Computed values

When cubic KSrCoH6 [F-43m] is calculated with r²SCAN, the highest NQR line (H) is 0.052 MHz.
We ran r²SCAN on cubic Ba4CaB3N6 [Im-3m] and found that its highest NQR line (N) is 0.059 MHz.
We ran r²SCAN+rVV10 on trigonal CsLiTcI6 [P312] and found that its highest NQR line (I) is 248 MHz.
We ran r²SCAN+rVV10 on elpasolite Cs2NaScBr6 and found that its highest NQR line (Br) is 46.5 MHz.